At the r2SCAN + SOC level, MoNiP<sub>8</sub> [P-31c] (remark: The undoped crystal's own electrons and holes change the coefficient by 10 μV/K or more up to 10²¹ per cm³ at 300 K, up to 10²¹ at 600 K and up to 10²¹ at 900 K, and the second set's often at heavier doping and lower temperature too. Those values hang on the overlap, and on giving electrons and holes the same relaxation time. r2SCAN can close a real gap) shows an intrinsic thermopower at 900 K with a scattering rate proportional to the density of states of -3 μV/K.
At the HSE06 + SOC level, Sc<sub>2</sub>Rh<sub>5</sub>GeB<sub>2</sub> [P4/mbm] shows an intrinsic thermopower at room temperature with a scattering rate proportional to the density of states of -4 μV/K.
At the r2SCAN + SOC level, Bi<sub>3</sub>AsS<sub>6</sub> [P2<sub>1</sub>/m] (remark: The undoped crystal's own electrons and holes change the coefficient by 10 μV/K or more up to 10¹⁸ per cm³ at 600 K and up to 10²⁰ at 900 K, and the second set's often at heavier doping and lower temperature too. Those values, of which some even have their sign reversed, hang on the gap, and on giving electrons and holes the same relaxation time. r2SCAN usually makes a gap too narrow. HSE06 gives these bands a gap of 0.95 eV) shows an intrinsic thermopower at room temperature with a scattering rate proportional to the density of states of -1015 μV/K.
At the HSE06 + SOC level, YCu<sub>2</sub>ScO<sub>2</sub>Se<sub>2</sub> [P4mm] shows an intrinsic thermopower at 900 K with a scattering rate proportional to the density of states of -332 μV/K.
At the HSE06 + SOC level, HfGeTe [P4/nmm] shows an intrinsic thermopower at room temperature with a scattering rate proportional to the density of states of 7 μV/K, an intrinsic thermopower at 600 K with a scattering rate proportional to the density of states of 12 μV/K and an intrinsic thermopower at 900 K with a scattering rate proportional to the density of states of 17 μV/K.
According to HSE06 + SOC, NiHf<sub>2</sub>S<sub>4</sub> [Cm] has an intrinsic thermopower at 600 K with a scattering rate proportional to the density of states of 369 μV/K and an intrinsic thermopower at 900 K with a scattering rate proportional to the density of states of 175 μV/K.
At the HSE06 + SOC level, BaLa<sub>2</sub>TiN<sub>4</sub> [Cmcm] shows an intrinsic thermopower at 900 K with a scattering rate proportional to the density of states of -1104 μV/K.
At the HSE06 + SOC level, Ca<sub>2</sub>CdP<sub>2</sub> [Cmc2<sub>1</sub>] shows an intrinsic thermopower at 900 K with a scattering rate proportional to the density of states of -106 μV/K.